Q: What does r2SCAN give for diffusion of the pair of substitutional B and a vacancy on Si sites along the Σ11 (113)[1-10] symmetric tilt grain boundary in fluorite NiSi2 (remark: not checked against measurements)?
A: The segregation energy from the same defect in bulk NiSi2 (negative if bound) is -1.07 eV.

Q: What does RPBE give for diffusion of the pair of substitutional S and a vacancy on Si sites along the coincidence interface of Si-terminated NiSi2(111) with O-terminated α-quartz SiO2(0001) (coincidence-site match of 7:4 surface cells, θ = 19.1°, SiO$_{2}$ strain 2.4%, 2.4%) (remark: the same calculation in r2SCAN missed its lab check; an idealized interface; metastable, as the host can rebuild around the defect)?
A: The segregation energy from the same defect in bulk NiSi2 (negative if bound) is -1.26 eV.